{"formula": "tetragonal LiNi4CuSi2", "sg": "P4/mmm", "xc": "DFT (r2SCAN)", "magnetic moment per atom [μB per atom]": 0.00}
{"formula": "Zr2Ag", "sg": "I4/mmm", "xc": "DFT (r2SCAN)", "magnetic moment per atom [μB per atom]": 0.00}
{"formula": "orthorhombic Cs2Ni3Se4", "sg": "Fmmm", "xc": "r2SCAN+rVV10", "magnetic moment per atom [μB per atom]": 0.00}
{"formula": "tetragonal Na4TeO5", "sg": "I4", "xc": "r2SCAN+rVV10", "magnetic moment per atom [μB per atom]": 0.00}
{"formula": "orthorhombic Th2SbN2", "sg": "Cmce", "xc": "DFT (PBE)", "magnetic moment per atom [μB per atom]": 0.00}
{"formula": "monoclinic Al2SiO5", "sg": "C2/c", "xc": "DFT (r2SCAN)", "magnetic moment per atom [μB per atom]": 0.00}
{"formula": "CsFe(CN)3", "sg": "R3m", "xc": "DFT (r2SCAN)", "magnetic moment per atom [μB per atom]": 0.00}
{"formula": "tetragonal CsBa2Ta3O10", "sg": "P4/mmm", "xc": "DFT (r2SCAN)", "magnetic moment per atom [μB per atom]": 0.00}